Calculated properties

- S2 Se2 Sn1 Ta1 (space group #6), two-dimensional (2D) nanosheet, 1 ML: LDA (remark: doubtful) work function 5.62 eV
- C1 Mg2 O1 Sr1 (space group #156), (11-20)-oriented surface, 7.5-Å-thick slab: vdW-DF-cx work function 2.22 eV